## ZrTaC [P21/m]
r²SCAN results
formation enthalpy: -0.68 eV per atom

## CsKBrI [R3m]
r2SCAN+D4 results
theoretical band gap E_g: 4.39 eV

## La4S4TeSe [C2/m]
GGA-PBEsol results
K_0: 49 GPa

## dicobalt germanide [Fm-3m]
PBEsol+DMFT results
maximum long-time d-shell magnetic moment in the paramagnetic phase: 0.359 μ_B
maximum instantaneous local moment of a d shell: 1.425 μ_B
quasiparticle mass renormalisation: 1.656

## bismuthinite (Bi2S3) [Pnma], +1.5% biaxial strain in the (100) plane
GW (G0W0 from r2SCAN) results
theoretical lowest direct bandgap: 1.934 eV
experiment: Bi2S3 (Pnma): smallest direct gap 1.7 eV (electrodeposited film)

## RuCuZn [P4/nmm], on the lattice of RuCuAl
GGA-PBEsol results
lowest zone-center optical phonon frequency (negative if imaginary): 114.6 cm⁻¹

## Ba3Sb2O8 [R-3m], -2.4% (0001) biaxial strain
DSH results
theoretical band gap E_g: 6.50 eV

## ordered GaSb0.2As0.8 [I-4]
GFN1-xTB (tight binding) results
stiffness matrix element C44: 34.77 GPa
VRH Poisson's ratio: 0.291
calculated Vickers hardness (empirical relation): 4.111 GPa
longitudinal wave speed c_L in a polycrystal: 4.252 km s⁻¹
aggregate shear-wave velocity V_S: 2.307 km s⁻¹
elastic-constant Debye temperature T_D: 262.1 K

## AlB3P3As [Pm]
GFN1-xTB (tight binding) results
mean atomic volume: 14.5 Å^3/atom

## V3Mo [C2/m]
PET-OMAD-S (machine-learned potential) results
mean atomic volume: 13.5 Å^3/atom

## Mg2HgSSe2 [P3m1]
N12 results
theoretical band gap E_g: 0.81 eV

## Rb2AuCuS2 [C2/m]
GGA-PBEsol results
electron effective mass: 0.33 mₑ

## Zr6NiIn2 [P-62m]
GGA-PBEsol results
mean atomic volume: 20.9 Å^3/atom

## BaCaB2O5 [C2]
r²SCAN results
lowest zone-center optical phonon frequency (negative if imaginary): -32.36 cm⁻¹
average high-frequency dielectric constant: 2.887
mean long-wavelength refractive index: 1.699

## Pb3Sn2Se5 [R-3m]
r²SCAN results
lowest zone-center optical phonon frequency (negative if imaginary): -35.72 cm⁻¹

## Al4BiSb3 [I4mm]
HSE06+D3(BJ) results
formation enthalpy: 0.03 eV per atom

## Ga4BP5 [R3m]
PET-OMAD-S (machine-learned potential) results
lowest zone-center optical phonon frequency (negative if imaginary): 57.68 cm⁻¹

## CdPbSSe [R3m]
r²SCAN results
remark: without LO-TO splitting
highest phonon wavenumber at q = 0 (without LO–TO splitting): 230 cm⁻¹

## Cu3Au-type PdCu3
LDA results
lowest zone-center optical phonon frequency (negative if imaginary): 156.0 cm⁻¹

## V5Pd [Cmmm], ε = -2.25% along [001], all other strain components zero
SevenNet-l3i5 (machine-learned potential) results
remark: without LO-TO splitting
highest phonon wavenumber at q = 0 (without LO–TO splitting): 275 cm⁻¹

## CsLaS2O8 [P-3m1]
GGA-PBEsol results
formation enthalpy: -2.17 eV per atom

## paramontroseite VO2 [Pnma], +2.4% biaxial strain in the (010) plane, other dimensions held
SevenNet-0 (machine-learned potential) results
remark: doubtful: it relaxed to a cell whose proportions differ from the given one's by over 8%
elastic strain energy: 7.846 meV per atom
avg. in-plane stress (+ = tension): 3.190 GPa

## Mg4PtCu [I422]
GGA-PBEsol results
remark: doubtful
DOS within ~0.2 eV of E_F: 0.432 states/eV per atom

## K2GeF2Cl4 [I4/mmm]
LDA results
electron effective mass: 0.61 mₑ